Computed values

Calculations on Sc4B7C (space group P6/mmm) (far pair) with DFT (PBEsol) yield a density of states within about 0.4 eV of the Fermi level of 0.280 states/eV per atom and an interaction energy of the pair (negative for attraction) of -0.078 eV. Calculations on iron replacing cobalt in CoRu3Y2Si4 (space group P-4m2) (substituted fraction x = 1/4) with HISS yield a density of states within about 0.4 eV of the Fermi level of 0.301 states/eV per atom. Calculations on Ir substituting for Co in Co2NiAg (space group I4/mmm) (1 in 18) with DFT (PBEsol) yield a density of states within about 0.4 eV of the Fermi level of 1.283 states/eV per atom, a spin polarisation near the Fermi level of -70.82 %, a net spin moment of the cell of 34.76 μB and a largest spin moment on one atom of 1.777 μB. Calculations on B substituting for C (site 6 of 7) in Hf2Ta3Nb2C7 (space group I4mm) (14.3% B) with HISS yield a density of states within about 0.4 eV of the Fermi level of 0.224 states/eV per atom. Calculations on Se substituting for S (site 2 of 3) in Cr5S8 (space group C2/m) (1 in 16) with DFT (LDA) (remark: not the ground state) yield a density of states within about 0.4 eV of the Fermi level of 0.430 states/eV per atom, a spin polarisation near the Fermi level of 90.70 %, a net spin moment of the cell of 27.99 μB and a largest spin moment on one atom of 3.270 μB. With DFT (PBEsol), we obtain for Sc substituting for Ca in CaCu3Se3 (space group R-3) (1 in 4) a density of states within about 0.4 eV of the Fermi level of 0.521 states/eV per atom. Calculations on Si5C (space group P2/m) with GFN1-xTB (tight binding) yield a density of states within about 0.4 eV of the Fermi level of 0.143 states/eV per atom. With DFT (PBEsol), we obtain for hafnium replacing tantalum (site 1 of 2) in MoWTa2C4 (space group P3m1) (substituted fraction x = 1/8) a density of states within about 0.4 eV of the Fermi level of 0.498 states/eV per atom. With DFT (r2SCAN), we obtain for Sr4BiTe3 (space group Pm-3m) a density of states within about 0.4 eV of the Fermi level of 0.514 states/eV per atom. Calculations on Cu2Ag3 (space group I4/mmm) with SOGGA (remark: doubtful) yield a density of states within about 0.4 eV of the Fermi level of 0.257 states/eV per atom. Calculations on lithium replacing palladium in PdPt4La (space group P-6m2) (substituted fraction x = 1/6) with DFT (r2SCAN) yield a density of states within about 0.4 eV of the Fermi level of 0.606 states/eV per atom. With DFT (PBEsol), we obtain for a neutral iron vacancy defect (site 6 of 6) in Fe14MnGe (space group Cmmm) (32-atom simulation cell) a density of states within about 0.4 eV of the Fermi level of 1.053 states/eV per atom, a spin polarisation near the Fermi level of 21.31 %, a net spin moment of the cell of 58.85 μB and a largest spin moment on one atom of 2.366 μB. Calculations on a neutral Te vacancy (site 3 of 4) in Hf4ZrSe6Te4 (space group P3m1) (45-atom cell) with r²SCAN+D3(BJ) yield a density of states within about 0.4 eV of the Fermi level of 0.272 states/eV per atom. Calculations on indium replacing aluminum in NiAs-type AlP (substituted fraction x = 1/18) with DFT (PBEsol) yield a density of states within about 0.4 eV of the Fermi level of 0.210 states/eV per atom. Calculations on cobalt replacing rhodium (site 2 of 2) in Al5CuRh4 (space group P4/mmm) (substituted fraction x = 1/16) with hybrid DFT (HSE06) yield a density of states within about 0.4 eV of the Fermi level of 0.176 states/eV per atom. Calculations on zeta-Sn3Cu10 (space group P6_3/m) with r²SCAN+rVV10 yield a density of states within about 0.4 eV of the Fermi level of 0.211 states/eV per atom.